Simulation summary

Within hybrid DFT (HSE06), an Ag interstitial in α-alumina [R-3c, #167] (charge +2, spin 1/2, about Ci symmetry, nucleus: O with 4 Al at 1.89 to 2.13 Å and 1 Ag at 2.18 Å, 2.18 Å from the atom with the most spin, mean of 2 alike) is found to have a principal component of A(¹⁷O) with the smallest absolute value of 6.30 MHz, an intermediate-magnitude principal value of the ¹⁷O hyperfine tensor of 6.54 MHz, a largest-magnitude principal value of the ¹⁷O hyperfine tensor of 7.57 MHz and a core contribution to the ¹⁷O Fermi contact term of -1.01 MHz.
A Zr substitutional on Si paired with a S substitutional on O in low quartz (silica) (charge -1, spin 1/2, about C1 symmetry, nucleus: O with 2 Si at 1.60 to 1.63 Å, 3.64 Å from the atom with the most spin) was studied in hybrid DFT (HSE06), where its principal component of A(¹⁷O) with the smallest absolute value equals -27.5 MHz, its intermediate-magnitude principal value of the ¹⁷O hyperfine tensor equals -27.6 MHz, its largest-magnitude principal value of the ¹⁷O hyperfine tensor equals -31.7 MHz and its core contribution to the ¹⁷O Fermi contact term equals 0.39 MHz.